* Ca4N4SeS in #5: r²SCAN+SOC energy of formation -1.2 eV/atom
* Ca4As2HBr in #166: PET-OMAD-S (machine-learned potential) energy of formation -1.2 eV/atom
* MgYCu2 in #225: TM energy of formation -0.1 eV/atom
* MnCo3 in Pm-3m: PET-OMat-S (machine-learned potential) energy of formation 0.0 eV/atom
* W5Pb in #65: r2SCAN energy of formation 0.6 eV/atom
* TiNiCuSi2 in I-4m2: LAK (remark: doubtful: it includes the strain energy of another functional's geometry) energy of formation -0.4 eV/atom
* Co2GaGe in Fm-3m: LDA energy of formation -0.2 eV/atom
* ZrCo3B in #221: PBEsol energy of formation -0.5 eV/atom
* Li2ZnSiTe4 in #121: r2SCAN energy of formation -0.6 eV/atom
* ZrTiSnSe6 in #156: LDA energy of formation -0.9 eV/atom
* KAuCl2 in #166: PBEsol energy of formation -1.1 eV/atom
* CdY3N in #221: LDA energy of formation -1.1 eV/atom